Calculated properties

We ran r2SCAN meta-GGA on an In atom (bonded to 5 O; to 6 O without the defect; 3.60 Å from the defect) at an O vacancy (charge +2; the missing O was bonded to 2 In and 2 Zn; nearest metals Zn at 2.2 Å, In at 2.4 Å, In at 2.4 Å, Ga at 3.0 Å and Zn at 3.5 Å) in amorphous form of InGaZnO$_{4}$ (remark: such values missed their lab check, which had only other elements; a learned potential made the glass; includes a lasting rearrangement of the glass) and found that its ¹¹⁵In quadrupole coupling C_Q (eQV_zz/h) is 238 MHz and its EFG asymmetry parameter η is 0.41.